crystal  symmetry  case  method  result
Pd2Bi  I4/mmm  (110) surface  RPBE  adsorption energy of H by RPBE 0.06 eV; adsorption energy of CO by RPBE -0.66 eV; adsorption energy of H less that of CO by RPBE 0.72 eV
TbBe2Si2  I4/mmm, No. 139  -  DFT (r2SCAN)  density 5.24 g/cm³; energy above competing phases 120 meV/atom; states at Fermi level 0.33 per eV per atom
BaSrPtAg  Pmmn  (001) surface  DFT (PBE)  work function 1.99 eV
MoS3Cl  C2, No. 5  -  r²SCAN+D4  volume 20.6 Å³/atom
SnGeO2  P21, No. 4  -  vdW-DF3-opt2  density 5.16 g/cm³
DyRu2Si2  I4/mmm  -  DFT (r2SCAN)  formation energy -0.98 eV/atom
calcium silicon nitride  P212121, No. 19  -  DFT (r2SCAN)  density 3.35 g/cm³; energy above competing phases -52 meV/atom; cohesive energy 5.51 eV/atom
VAl2B4  R-3m  -  DFT (r2SCAN)  density 3.75 g/cm³; energy above competing phases 92 meV/atom; cohesive energy 5.50 eV/atom; states at Fermi level 0.24 per eV per atom